r2SCAN predicts that a free-standing 2D crystal of V2MoS6 (space group C2/m) (2 monolayers) has a work function of 5.81 eV.
r2SCAN+SOC predicts that BaLaZn2Si2 (11-20) (space group P-3m1) (8.5 Å thick) has a work function of 2.98 eV.
HSE06 predicts that CrCu8 (001) (space group I4/mmm) (5.4 Å thick) has a work function of 4.32 eV.
LDA gives a (001) film of Ta2W (about 10 Å thick, with V for the outermost Ta) a work function of 3.96 eV.
BEEF-vdW predicts that the (001) surface of HfAs (space group Cmcm) (10.9 Å film) has a work function of 3.36 eV.
r2SCAN predicts that a slab cut parallel to the (100) plane of BaAgSb (film thickness ~7 Å, plane indexed on the ordered lattice) has a work function of 3.31 eV.
PBEsol gives the (11-20) surface of Ba2AgCu (space group R3m) (4.6 Å film) a work function of 2.69 eV.
optPBE-vdW gives NiCo2Se4 (010) (space group C2/m) (8.9 Å thick) a work function of 5.20 eV.
r2SCAN predicts that TaIr8 (110) (space group I4/mmm) (11.6 Å thick) has a work function of 5.24 eV.
HISS gives a slab cut parallel to the (110) plane of Hf5RuRh4 (~9 Å thick) a work function of 4.21 eV.
HSE06 gives the (11-20) surface of Ni2SnSb (space group P-6m2) (7.8 Å film) a work function of 4.75 eV.
HSE06 gives Hf2IrCo2 (101) (space group P4/mbm) (9.1 Å thick) a work function of 3.69 eV.
HSE06 predicts that Ag8P (100) (space group I4/mmm) (8.6 Å thick) (remark: doubtful) has a work function of 4.38 eV.
PBEsol gives Pd4SiP (110) (space group I41/amd) (8.0 Å thick) a work function of 4.92 eV.
LDA predicts that CsCl-type ScZn (110) (11.7 Å thick) has a work function of 3.37 eV.
optB88-vdW gives a slab cut parallel to the (0001) plane of BaMo3Te3 (ca. 11 Å thick, outermost barium exchanged for thallium) a work function of 3.89 eV.
HSE03 predicts that CaCu4Zn4 (101) (space group I4/m) (7.6 Å thick) has a work function of 3.94 eV.
r2SCAN+SOC predicts that the (11-20) surface of BaPtZn (space group P-6m2) (8.8 Å film) has a work function of 2.77 eV.
r2SCAN+rVV10 gives the (001) surface of TiVSi4 (space group C2/m) (7.1 Å film) a work function of 4.48 eV.
BEEF-vdW predicts that the (001) surface of HfB (space group Cmcm) (11.2 Å film) has a work function of 3.51 eV.
LDA gives Heusler-type Mn3Si (110) (7.9 Å thick) a work function of 5.15 eV.
r2SCAN predicts that Ta2Mo3 (0001) (space group R-3m) (4.6 Å thick) has a work function of 3.56 eV.
MS-B86bl predicts that Rh2PtIn (100) (space group I4/mmm) (6.0 Å thick) has a work function of 4.77 eV.
PBEsol predicts that the (100) surface of Sr3As2 (space group Immm) (9.1 Å film) has a work function of 2.92 eV.